First-principles data

1. gaseous Zn(Me-amd)2, name: bis(N,N'-dimethylacetamidinato)zinc: G0W0@ωB97X-D3(BJ)//ωB97X-D3(BJ) binding energy of occupied level 1 (counted from the highest, with levels of like energy grouped) 7.5 eV
2. gaseous BEt, name: ethylboron: G0W0@ωB97X-D3(BJ)//ωB97X-D3(BJ) binding energy of occupied level 1 (counted from the highest, with levels of like energy grouped) 8.7 eV, binding energy of occupied level 2 (counted from the highest, with levels of like energy grouped) 13.6 eV, binding energy of occupied level 3 (counted from the highest, with levels of like energy grouped) 14.1 eV, binding energy of occupied level 4 (counted from the highest, with levels of like energy grouped) 16.2 eV, binding energy of occupied level 5 (counted from the highest, with levels of like energy grouped) 16.2 eV
3. gaseous Ir(NO), name: nitrosyliridium: G0W0@ωB97X-D3(BJ)//ωB97X-D3(BJ) (remark: not checked against measurements) binding energy of occupied level 1 (counted from the highest, with levels of like energy grouped) 8.1 eV, binding energy of occupied level 2 (counted from the highest, with levels of like energy grouped) 8.4 eV, binding energy of occupied level 3 (counted from the highest, with levels of like energy grouped) 10.4 eV, binding energy of occupied level 4 (counted from the highest, with levels of like energy grouped) 17.0 eV, binding energy of occupied level 5 (counted from the highest, with levels of like energy grouped) 18.2 eV, binding energy of occupied level 6 (counted from the highest, with levels of like energy grouped) 23.3 eV
4. gaseous B(vinyl)2, name: divinylboron: G0W0@ωB97X-D3(BJ)//ωB97X-D3(BJ) (remark: not checked against measurements) binding energy of occupied level 1 (counted from the highest, with levels of like energy grouped) 6.5 eV, binding energy of occupied level 2 (counted from the highest, with levels of like energy grouped) 9.8 eV, binding energy of occupied level 3 (counted from the highest, with levels of like energy grouped) 10.3 eV, binding energy of occupied level 4 (counted from the highest, with levels of like energy grouped) 10.9 eV, binding energy of occupied level 5 (counted from the highest, with levels of like energy grouped) 11.4 eV, binding energy of occupied level 6 (counted from the highest, with levels of like energy grouped) 12.5 eV